{"formula": "rutile GeO₂", "sg": "P4₂/mnm", "case": "nitrogen–gallium defect pair (NO–GaGe)", "xc": "r²SCAN", "remark": "Ga_Ge–N_O(+3) has rearranged away from the named sites", "(3+/-) CTL above the VBM [eV]": 0.13}
{"formula": "Ca2Ti3O8", "sg": "C2/m", "case": "Ca vacancy", "xc": "HSE", "remark": "further charges may be stable", "(4+/3+) CTL above the VBM [eV]": 0.74, "(4+/3+) CTL below the CBM [eV]": 3.67, "(3+/2+) CTL above the VBM [eV]": 1.50, "(3+/2+) CTL below the CBM [eV]": 2.91, "(2+/2-) CTL above the VBM [eV]": 1.54, "(2+/2-) CTL below the CBM [eV]": 2.88}
{"formula": "Te₄O₉", "sg": "R3̄", "case": "oxygen vacancy (VO), Wyckoff position 18f (0.02, 0.17, 0.26)", "xc": "DD-RSH-CAM", "(2+/0) CTL above the VBM [eV]": 2.17, "(2+/0) CTL below the CBM [eV]": 2.28}
{"formula": "monoclinic HfO2", "sg": "P21/c", "case": "C on O's site next to F on O's site", "xc": "PBE0", "remark": "C_O–F_O(+5) may not be converged", "(5+/4+) CTL above the VBM [eV]": 2.55}
{"formula": "InAlP2", "sg": "I-42d", "case": "O on P's site", "xc": "HSE", "(+/-) CTL above the VBM [eV]": 1.29, "(+/-) CTL below the CBM [eV]": 1.07}
{"formula": "ordered Mg₀.₅Hg₀.₅Te", "sg": "I4̄2d", "case": "fluorine on the tellurium site (FTe)", "xc": "HSE", "(+/-) CTL above the VBM [eV]": 1.34, "(+/-) CTL below the CBM [eV]": 0.29}
{"formula": "Mg3ZnO4", "sg": "P4/mmm", "case": "interstitial H", "xc": "r2SCAN with HSE06 band edges", "remark": "further charges may be stable", "(+/-) CTL above the VBM [eV]": 3.77, "(+/-) CTL below the CBM [eV]": 0.76}
{"formula": "ordered ZnSn₀.₅Si₀.₅P₂", "sg": "I4̄", "case": "antimony on the tin site (SbSn)", "xc": "r2SCAN with HSE06 band edges", "(+/0) CTL above the VBM [eV]": 1.40, "(+/0) CTL below the CBM [eV]": 0.55, "(0/-) CTL above the VBM [eV]": 1.77, "(0/-) CTL below the CBM [eV]": 0.18}
{"formula": "ordered MgSe₀.₇₅S₀.₂₅", "sg": "Pmn2₁", "case": "nitrogen on the sulfur site (NS)", "xc": "r2SCAN+rVV10 with HSE06 band edges", "(0/-) CTL above the VBM [eV]": 0.80, "(0/-) CTL below the CBM [eV]": 3.06}
{"formula": "θ-Al₂O₃", "case": "hydrogen–hydrogen defect pair (Hᵢ–Hᵢ)", "xc": "HSE", "(2+/0) CTL above the VBM [eV]": 3.45, "(2+/0) CTL below the CBM [eV]": 3.12, "(0/2-) CTL above the VBM [eV]": 5.07, "(0/2-) CTL below the CBM [eV]": 1.50}
{"formula": "CaHAsO4·H2O", "sg": "Pbcn", "case": "F on O's site, site 8d at 0.11 0.01 0.66", "xc": "HSE", "(+/-) CTL above the VBM [eV]": 3.91, "(+/-) CTL below the CBM [eV]": 2.36}
{"formula": "cubic Y2O3", "sg": "Ia-3", "case": "Al on Y's site next to Si on Y's site", "xc": "HSE", "remark": "some electrons of Al_Y–Si_Y(-2) may be the host's own", "(-/2-) CTL above the VBM [eV]": 5.41, "(-/2-) CTL below the CBM [eV]": 0.24}
{"formula": "2H-MoS₂", "case": "scandium on the molybdenum site (ScMo)", "xc": "DD-RSH-CAM", "remark": "further charges may be stable", "(0/-) CTL above the VBM [eV]": 0.12, "(0/-) CTL below the CBM [eV]": 1.35, "(-/2-) CTL above the VBM [eV]": 0.96, "(-/2-) CTL below the CBM [eV]": 0.51}
{"formula": "BiS₂", "sg": "C2/m", "case": "selenium on the sulfur site (SeS), crystallographic site 4i, (x, y, z) = (0.46, 0, 0.05)", "xc": "r2SCAN+rVV10 with HSE06 band edges", "remark": "further charges may be stable", "(2+/0) CTL above the VBM [eV]": 0.17, "(2+/0) CTL below the CBM [eV]": 1.52, "(0/2-) CTL above the VBM [eV]": 1.39, "(0/2-) CTL below the CBM [eV]": 0.31}
{"formula": "alpha-Mg2V2O7", "sg": "P21/c", "case": "V vacancy, site 4e at 0.36 0.74 0.03", "xc": "HSE", "(0/-) CTL above the VBM [eV]": 3.24, "(0/-) CTL below the CBM [eV]": 1.54, "(-/3-) CTL above the VBM [eV]": 4.17, "(-/3-) CTL below the CBM [eV]": 0.62, "(3-/5-) CTL above the VBM [eV]": 4.77, "(3-/5-) CTL below the CBM [eV]": 0.01}
{"formula": "Sr6TiO8", "sg": "Fm-3m", "case": "O vacancy, site 24e at 0.2 0 0", "xc": "HSE", "remark": "further charges may be stable", "(2+/+) CTL above the VBM [eV]": 2.86, "(2+/+) CTL below the CBM [eV]": 1.89, "(+/0) CTL above the VBM [eV]": 3.99, "(+/0) CTL below the CBM [eV]": 0.76}